## vacancy-ordered double perovskite Rb2ZrCl6 in Fm-3m
PBEsol results
formation energy: -2.0 eV per atom

## Sn2Te3 in Pnma, two-dimensional crystal, 1 layer
vdW-DF3-opt2 results
formation energy: 0.0 eV per atom

## Mo3CrC4 in Imm2
LDA results
remark: doubtful: it includes the strain energy of another functional's geometry
formation energy: -0.1 eV per atom

## Pt8Sn in I4/mmm
r²SCAN results
formation energy: -0.2 eV per atom

## MgSc2Sn2 in P4/mbm
OFR2 results
remark: doubtful: it includes the strain energy of another functional's geometry
formation energy: -0.5 eV per atom

## V5Tl in Cmmm
HSE06 results
formation energy: 0.1 eV per atom

## Hf2TiTe6 in C2/m
PET-MAD-S 1.6 (machine-learned potential) results
remark: doubtful: it includes the strain energy of another functional's geometry
formation energy: -0.9 eV per atom

## YScCSe in R3m
r²SCAN results
formation energy: -1.4 eV per atom

## BiTaO4 in P-1
SCAN results
remark: doubtful: it includes the strain energy of another functional's geometry
formation energy: -2.4 eV per atom

## ordered GeTe0.75Se0.25 in Pm-3m
LDA results
formation energy: -0.1 eV per atom

## TaS5 in P21/m
HSE06+D3(BJ) results
remark: doubtful: it includes the strain energy of another functional's geometry
formation energy: -0.6 eV per atom

## Ni3PdGe4 in Cc
r²SCAN results
formation energy: -0.3 eV per atom

## ZrTiAs in I4/mmm
r²SCAN results
formation energy: -1.1 eV per atom

## LaScAgGa in F-43m
r2SCAN+SOC results
formation energy: -0.4 eV per atom

## RuSbAs in P21/c
OFR2 results
remark: doubtful: it includes the strain energy of another functional's geometry
formation energy: -0.3 eV per atom

## NbIr3 in P63/mmc
MACE-MPA-0 (machine-learned potential) results
formation energy: -0.6 eV per atom